Computed values

DFT-PBEsol run on B4 zinc oxide, N dopant on an O site (N_O), neutral, 1 unpaired electron (remark: sensitive to a small gap between the defect's levels) finished: N–Zn bond-stretching force constant (3 nearest Zn neighbours) = 7.7 eV/Å², spring constant along the line from nitrogen to the 4th closest zinc atom = 6.7 eV/Å²